DFT results

CdAlCrS4 (Imma) by PBE -> calculated energy gap 1.07 eV
tungsten niobium rhenium sulfide (W$_2$NbReS$_8$), atomically thin sheet by LDA -> valence band maximum below the vacuum level 6.06 eV
niobium tin sulfide (NbSnS$_2$) (P6$_3$/mmc), neutral Sn vacancy, 32-atom cell, from the pure elements by r²SCAN (remark: doubtful: it includes the strain energy of another functional's geometry) -> ΔE$_f$ 0.84 eV
Al$_2$Ga$_2$InO$_{12}$Sc$_3$ (R3) by MACE-MPA-0+D3(BJ) (machine-learned potential) -> bulk modulus K 176 GPa